First-principles data

compound; space group; case; method; remark; result
Sr₄Sn₄O₁₁; No. 1; valence-band holes; r2SCAN with spin–orbit coupling; -; "absolute Seebeck coefficient S(T = 600 K) at doping level N = 1e+18 cm⁻³ 611 μV K⁻¹; absolute Seebeck coefficient S(T = 600 K) at doping level N = 1e+19 cm⁻³ 413 μV K⁻¹; absolute Seebeck coefficient S(T = 600 K) at doping level N = 1e+20 cm⁻³ 217 μV K⁻¹; absolute Seebeck coefficient S(T = 600 K) at doping level N = 1e+21 cm⁻³ 51 μV K⁻¹"
MgCdTe₂; No. 156; valence-band holes; HSE06 with spin–orbit coupling; -; "absolute Seebeck coefficient S(T = 600 K) at doping level N = 1e+18 cm⁻³ 631 μV K⁻¹; absolute Seebeck coefficient S(T = 600 K) at doping level N = 1e+19 cm⁻³ 433 μV K⁻¹; absolute Seebeck coefficient S(T = 600 K) at doping level N = 1e+20 cm⁻³ 238 μV K⁻¹; absolute Seebeck coefficient S(T = 600 K) at doping level N = 1e+21 cm⁻³ 76 μV K⁻¹"
MgHg₄Te₅; No. 119; valence-band holes; r2SCAN with spin–orbit coupling; The undoped crystal's own electrons and holes change the coefficient by 10 μV/K or more up to 10¹⁹ per cm³ at 300 K, up to 10¹⁹ at 600 K and up to 10²⁰ at 900 K, and the second set's often at heavier doping and lower temperature too. Those values, of which some even have their sign reversed, hang on the gap, and on giving electrons and holes the same relaxation time. r2SCAN usually makes a gap too narrow. HSE06 gives these bands a gap of 0.22 eV; "absolute Seebeck coefficient S(T = 600 K) at doping level N = 1e+18 cm⁻³ -62 μV K⁻¹; absolute Seebeck coefficient S(T = 600 K) at doping level N = 1e+19 cm⁻³ 65 μV K⁻¹; absolute Seebeck coefficient S(T = 600 K) at doping level N = 1e+20 cm⁻³ 156 μV K⁻¹; absolute Seebeck coefficient S(T = 600 K) at doping level N = 1e+21 cm⁻³ 56 μV K⁻¹"
Nb₂Ru₃Ge₂; No. 160; valence-band holes; r2SCAN with spin–orbit coupling; The undoped crystal's own electrons and holes change the coefficient by 10 μV/K or more up to 10¹⁸ per cm³ at 300 K, up to 10¹⁹ at 600 K and up to 10²⁰ at 900 K, and the second set's often at heavier doping and lower temperature too. Those values, of which some even have their sign reversed, hang on the gap, and on giving electrons and holes the same relaxation time. HSE06 gives these bands a gap of 0.69 eV; "absolute Seebeck coefficient S(T = 600 K) at doping level N = 1e+18 cm⁻³ -81 μV K⁻¹; absolute Seebeck coefficient S(T = 600 K) at doping level N = 1e+19 cm⁻³ 144 μV K⁻¹; absolute Seebeck coefficient S(T = 600 K) at doping level N = 1e+20 cm⁻³ 254 μV K⁻¹; absolute Seebeck coefficient S(T = 600 K) at doping level N = 1e+21 cm⁻³ 109 μV K⁻¹"
Ba₂Ta₆O₁₅(TeO₃)₂; No. 12; valence-band holes; HSE06 with spin–orbit coupling; -; "absolute Seebeck coefficient S(T = 600 K) at doping level N = 1e+18 cm⁻³ 781 μV K⁻¹; absolute Seebeck coefficient S(T = 600 K) at doping level N = 1e+19 cm⁻³ 583 μV K⁻¹; absolute Seebeck coefficient S(T = 600 K) at doping level N = 1e+20 cm⁻³ 385 μV K⁻¹; absolute Seebeck coefficient S(T = 600 K) at doping level N = 1e+21 cm⁻³ 192 μV K⁻¹"
YZnF₅; No. 15; valence-band holes; HSE06 with spin–orbit coupling; -; "absolute Seebeck coefficient S(T = 600 K) at doping level N = 1e+18 cm⁻³ 732 μV K⁻¹; absolute Seebeck coefficient S(T = 600 K) at doping level N = 1e+19 cm⁻³ 533 μV K⁻¹; absolute Seebeck coefficient S(T = 600 K) at doping level N = 1e+20 cm⁻³ 335 μV K⁻¹; absolute Seebeck coefficient S(T = 600 K) at doping level N = 1e+21 cm⁻³ 138 μV K⁻¹"
Al₃BN₄; No. 8; valence-band holes; HSE06 with spin–orbit coupling; -; "absolute Seebeck coefficient S(T = 600 K) at doping level N = 1e+18 cm⁻³ 707 μV K⁻¹; absolute Seebeck coefficient S(T = 600 K) at doping level N = 1e+19 cm⁻³ 509 μV K⁻¹; absolute Seebeck coefficient S(T = 600 K) at doping level N = 1e+20 cm⁻³ 317 μV K⁻¹; absolute Seebeck coefficient S(T = 600 K) at doping level N = 1e+21 cm⁻³ 157 μV K⁻¹"
Sr₆SeS₅; No. 12; valence-band holes; r2SCAN with spin–orbit coupling; -; "absolute Seebeck coefficient S(T = 600 K) at doping level N = 1e+18 cm⁻³ 645 μV K⁻¹; absolute Seebeck coefficient S(T = 600 K) at doping level N = 1e+19 cm⁻³ 448 μV K⁻¹; absolute Seebeck coefficient S(T = 600 K) at doping level N = 1e+20 cm⁻³ 258 μV K⁻¹; absolute Seebeck coefficient S(T = 600 K) at doping level N = 1e+21 cm⁻³ 113 μV K⁻¹"
zinc-blende CdTe; F-43m; holes; HSE06 with spin–orbit coupling; -; "absolute Seebeck coefficient S(T = 600 K) at doping level N = 1e+18 cm⁻³ 558 μV K⁻¹; absolute Seebeck coefficient S(T = 600 K) at doping level N = 1e+19 cm⁻³ 361 μV K⁻¹; absolute Seebeck coefficient S(T = 600 K) at doping level N = 1e+20 cm⁻³ 177 μV K⁻¹; absolute Seebeck coefficient S(T = 600 K) at doping level N = 1e+21 cm⁻³ 60 μV K⁻¹"
barylite-1O (BaBe₂Si₂O₇); -; valence-band holes; HSE06 with spin–orbit coupling; The holes are so heavy that they may hop rather than move in bands, which the calculation assumes; "absolute Seebeck coefficient S(T = 600 K) at doping level N = 1e+18 cm⁻³ 828 μV K⁻¹; absolute Seebeck coefficient S(T = 600 K) at doping level N = 1e+19 cm⁻³ 630 μV K⁻¹; absolute Seebeck coefficient S(T = 600 K) at doping level N = 1e+20 cm⁻³ 432 μV K⁻¹; absolute Seebeck coefficient S(T = 600 K) at doping level N = 1e+21 cm⁻³ 237 μV K⁻¹"
Ba3Zr2S7; I4/mmm; holes; HSE06 with spin–orbit coupling; -; "absolute Seebeck coefficient S(T = 600 K) at doping level N = 1e+18 cm⁻³ 692 μV K⁻¹; absolute Seebeck coefficient S(T = 600 K) at doping level N = 1e+19 cm⁻³ 494 μV K⁻¹; absolute Seebeck coefficient S(T = 600 K) at doping level N = 1e+20 cm⁻³ 304 μV K⁻¹; absolute Seebeck coefficient S(T = 600 K) at doping level N = 1e+21 cm⁻³ 152 μV K⁻¹"
InGaS2; I4/mcm; holes; HSE06 with spin–orbit coupling; -; "absolute Seebeck coefficient S(T = 600 K) at doping level N = 1e+18 cm⁻³ -14 μV K⁻¹; absolute Seebeck coefficient S(T = 600 K) at doping level N = 1e+19 cm⁻³ 36 μV K⁻¹; absolute Seebeck coefficient S(T = 600 K) at doping level N = 1e+20 cm⁻³ 190 μV K⁻¹; absolute Seebeck coefficient S(T = 600 K) at doping level N = 1e+21 cm⁻³ 80 μV K⁻¹"
LiCa₂C₃H; No. 127; electrons in the conduction band; HSE06 with spin–orbit coupling; -; "absolute Seebeck coefficient S(T = 600 K) at doping level N = 1e+18 cm⁻³ -650 μV K⁻¹; absolute Seebeck coefficient S(T = 600 K) at doping level N = 1e+19 cm⁻³ -452 μV K⁻¹; absolute Seebeck coefficient S(T = 600 K) at doping level N = 1e+20 cm⁻³ -256 μV K⁻¹; absolute Seebeck coefficient S(T = 600 K) at doping level N = 1e+21 cm⁻³ -93 μV K⁻¹"
Sr₂NI; No. 166; electrons in the conduction band; r2SCAN with spin–orbit coupling; -; "absolute Seebeck coefficient S(T = 600 K) at doping level N = 1e+18 cm⁻³ -615 μV K⁻¹; absolute Seebeck coefficient S(T = 600 K) at doping level N = 1e+19 cm⁻³ -418 μV K⁻¹; absolute Seebeck coefficient S(T = 600 K) at doping level N = 1e+20 cm⁻³ -227 μV K⁻¹; absolute Seebeck coefficient S(T = 600 K) at doping level N = 1e+21 cm⁻³ -80 μV K⁻¹"
Al₂SiO₄F₂; No. 62; valence-band holes; r2SCAN with spin–orbit coupling; -; "absolute Seebeck coefficient S(T = 600 K) at doping level N = 1e+18 cm⁻³ 729 μV K⁻¹; absolute Seebeck coefficient S(T = 600 K) at doping level N = 1e+19 cm⁻³ 530 μV K⁻¹; absolute Seebeck coefficient S(T = 600 K) at doping level N = 1e+20 cm⁻³ 333 μV K⁻¹; absolute Seebeck coefficient S(T = 600 K) at doping level N = 1e+21 cm⁻³ 148 μV K⁻¹"
Ag₂ZnSiO₄; No. 7; valence-band holes; r2SCAN with spin–orbit coupling; "The undoped crystal's own electrons and holes change the coefficient by 10 μV/K or more up to 10¹⁹ per cm³ at 900 K, and the second set's often at heavier doping and lower temperature too. Those values, of which some even have their sign reversed, hang on the gap, and on giving electrons and holes the same relaxation time. r2SCAN usually makes a gap too narrow. HSE06 gives these bands a gap of 2.18 eV; The holes are so heavy that they may hop rather than move in bands, which the calculation assumes"; "absolute Seebeck coefficient S(T = 600 K) at doping level N = 1e+18 cm⁻³ 818 μV K⁻¹; absolute Seebeck coefficient S(T = 600 K) at doping level N = 1e+19 cm⁻³ 626 μV K⁻¹; absolute Seebeck coefficient S(T = 600 K) at doping level N = 1e+20 cm⁻³ 428 μV K⁻¹; absolute Seebeck coefficient S(T = 600 K) at doping level N = 1e+21 cm⁻³ 230 μV K⁻¹"
AgZn₂GaSe₄; No. 121; valence-band holes; HSE06 with spin–orbit coupling; -; "absolute Seebeck coefficient S(T = 600 K) at doping level N = 1e+18 cm⁻³ 622 μV K⁻¹; absolute Seebeck coefficient S(T = 600 K) at doping level N = 1e+19 cm⁻³ 425 μV K⁻¹; absolute Seebeck coefficient S(T = 600 K) at doping level N = 1e+20 cm⁻³ 239 μV K⁻¹; absolute Seebeck coefficient S(T = 600 K) at doping level N = 1e+21 cm⁻³ 104 μV K⁻¹"
HgSO₄; No. 31; valence-band holes; HSE06 with spin–orbit coupling; -; "absolute Seebeck coefficient S(T = 600 K) at doping level N = 1e+18 cm⁻³ 770 μV K⁻¹; absolute Seebeck coefficient S(T = 600 K) at doping level N = 1e+19 cm⁻³ 572 μV K⁻¹; absolute Seebeck coefficient S(T = 600 K) at doping level N = 1e+20 cm⁻³ 374 μV K⁻¹; absolute Seebeck coefficient S(T = 600 K) at doping level N = 1e+21 cm⁻³ 180 μV K⁻¹"
Sr₂OI₂; No. 72; electrons in the conduction band; r2SCAN with spin–orbit coupling; -; "absolute Seebeck coefficient S(T = 600 K) at doping level N = 1e+18 cm⁻³ -501 μV K⁻¹; absolute Seebeck coefficient S(T = 600 K) at doping level N = 1e+19 cm⁻³ -305 μV K⁻¹; absolute Seebeck coefficient S(T = 600 K) at doping level N = 1e+20 cm⁻³ -130 μV K⁻¹"
wurtzite-kesterite Ag₂ZnSiS₄; -; electrons in the conduction band; r2SCAN with spin–orbit coupling; -; "absolute Seebeck coefficient S(T = 600 K) at doping level N = 1e+18 cm⁻³ -396 μV K⁻¹; absolute Seebeck coefficient S(T = 600 K) at doping level N = 1e+19 cm⁻³ -206 μV K⁻¹; absolute Seebeck coefficient S(T = 600 K) at doping level N = 1e+20 cm⁻³ -68 μV K⁻¹"
LuGaO₃; No. 185; electrons in the conduction band; HSE06 with spin–orbit coupling; -; "absolute Seebeck coefficient S(T = 600 K) at doping level N = 1e+18 cm⁻³ -451 μV K⁻¹; absolute Seebeck coefficient S(T = 600 K) at doping level N = 1e+19 cm⁻³ -257 μV K⁻¹; absolute Seebeck coefficient S(T = 600 K) at doping level N = 1e+20 cm⁻³ -99 μV K⁻¹"
Ba₅BiSbO₂; No. 123; electrons in the conduction band; HSE06 with spin–orbit coupling; -; "absolute Seebeck coefficient S(T = 600 K) at doping level N = 1e+18 cm⁻³ -419 μV K⁻¹; absolute Seebeck coefficient S(T = 600 K) at doping level N = 1e+19 cm⁻³ -235 μV K⁻¹; absolute Seebeck coefficient S(T = 600 K) at doping level N = 1e+20 cm⁻³ -89 μV K⁻¹"
h-BN; -; electrons in the conduction band; HSE06 with spin–orbit coupling; -; "absolute Seebeck coefficient S(T = 600 K) at doping level N = 1e+18 cm⁻³ -570 μV K⁻¹; absolute Seebeck coefficient S(T = 600 K) at doping level N = 1e+19 cm⁻³ -373 μV K⁻¹; absolute Seebeck coefficient S(T = 600 K) at doping level N = 1e+20 cm⁻³ -187 μV K⁻¹; absolute Seebeck coefficient S(T = 600 K) at doping level N = 1e+21 cm⁻³ -63 μV K⁻¹"
B1 RbF; -; electrons in the conduction band; r2SCAN with spin–orbit coupling; -; "absolute Seebeck coefficient S(T = 600 K) at doping level N = 1e+18 cm⁻³ -489 μV K⁻¹; absolute Seebeck coefficient S(T = 600 K) at doping level N = 1e+19 cm⁻³ -294 μV K⁻¹; absolute Seebeck coefficient S(T = 600 K) at doping level N = 1e+20 cm⁻³ -120 μV K⁻¹"